Calculated properties

Calculations on the C–Ge complex (C_Si–Ge_Si) in alpha-quartz silicon(IV) oxide (charge -1, spin 1/2, about C1 symmetry, nucleus: O with 1 Si at 1.58 Å and 1 Ge at 1.80 Å, 1.8 Å from the atom with the most spin) with hybrid DFT (HSE06) (remark: this charge is never the stable one) yield an oxygen-17 hyperfine interaction tensor eigenvalue closest to zero of -61.7 MHz, a principal component of A(¹⁷O) with the second-largest magnitude of -61.9 MHz, a ¹⁷O principal hyperfine coupling constant (largest in magnitude) of -74.0 MHz and a core-polarization contribution to the ¹⁷O isotropic hyperfine coupling constant of 1.62 MHz.